## WMoSe2S2 (space group P3m1), at 300 K
r2SCAN+rVV10 results
phonon thermal conductivity along the a axis: 81 W/(m K)
κ_lat (b axis): 81 W/(m K)
lattice thermal conductivity along [001]: 0.97 W/(m K)

## WSi2O6 (space group C2/c)
HSE06 hybrid DFT results
electronic dielectric constant: 3.25
refractive index: 1.80
optical birefringence: 0.006
below-gap reflectance: 0.082
αe: 11.4 Å³ per formula unit

## AgCrTiS4 (space group I212121), at 300 K
r2SCAN meta-GGA results
frequency below which phonons contribute 50% of κL in 100 nm grains: 50 cm⁻¹
frequency below which phonons contribute 90% of κL in 100 nm grains: 173 cm⁻¹

## BeSiAsP (space group I2_12_12_1), mobile electrons
r2SCAN with spin–orbit coupling results
thermoelectric power at 300 K and a carrier density of 1e+18 cm⁻³: -373 μV/K
thermoelectric power at 300 K and a carrier density of 1e+19 cm⁻³: -188 μV/K
thermoelectric power at 300 K and a carrier density of 1e+20 cm⁻³: -71 μV/K
thermoelectric power at 300 K and a carrier density of 1e+21 cm⁻³: -36 μV/K